First-principles data

1. rearranged form of amorphous Al2O3 with OH, then modified (OH replaced by F: 3.6 per nm²), recoil ejection of AlF from the surface, kick along the outward normal to the group AlF as a whole with ligands that it shared with its neighbours, which has 4 Al-O and 1 F-Al bonds to the surface and whose Al lies 2.39 Å below the highest atom, 1.11 nm² cell at 0 K, one trajectory after a recoil of 28.56 eV: r²SCAN molecular dynamics (remark: a learned potential made the glass) restoring force on AlF at 42.89 fs 4.92 eV/Å, restoring force on AlF at 51.81 fs 3.09 eV/Å, restoring force on AlF at 63.55 fs 0.99 eV/Å, restoring force on AlF at 74.8 fs 0.32 eV/Å, restoring force on AlF at 87.94 fs 0.15 eV/Å